{"compound": "TiNbS4", "space_group": "Cmmm, No. 65", "system": "nitrogen replacing sulfur (N_{S}) (next to 2 Nb and 1 Ti), 1 in 16", "method": "DFT-PBEsol", "lattice constant a [Å]": 8.262, "lattice constant b [Å]": 8.341, "lattice constant c [Å]": 3.317, "mean distance from the doped site to its 3 nearest neighbours [Å]": 1.991, "change in volume per atom [%]": -1.668}